* HfPd6Al (P4/mmm), Zn dopant on a Pd site (ZnPd) (next to 4 Hf and 8 Pd), 1 in 24: PBEsol (remark: doubtful) substitution energy -0.1 eV
* B5N4P (Imm2), Si dopant on a N site (SiN) (site 2 of 2), 1 in 20: PBEsol substitution energy 7.4 eV
* AsSBr (P21/m), Ge dopant on an As site (GeAs), 1 in 8: rVV10 substitution energy 0.0 eV
* Y7Ga3N2 (P2/m), Cd dopant on a Ga site (CdGa) (16-fold site), 1 in 6: SG4 (remark: doubtful: it includes the strain energy of another functional's geometry) substitution energy 0.5 eV
* PtAl8 (I4/mmm), Ni dopant on a Pt site (NiPt), 1 in 8: HSE06 (remark: doubtful: it includes the strain energy of another functional's geometry) substitution energy 1.4 eV
* M-type lutetium tantalate (C2/c), Te dopant on a Ta site (TeTa), 1 in 4: r2SCAN+rVV10 (remark: doubtful: it includes the strain energy of another functional's geometry) substitution energy 8.0 eV
* Ba2Pd4AuGe3 (P-4m2), Hg dopant on an Au site (HgAu), 1 in 4: optPBE-vdW (remark: doubtful: it includes the strain energy of another functional's geometry) substitution energy 0.2 eV
* Ti4GaSiC2 (P-6m2), Cd dopant on a Ga site (CdGa), 1 in 4: r²SCAN substitution energy 1.2 eV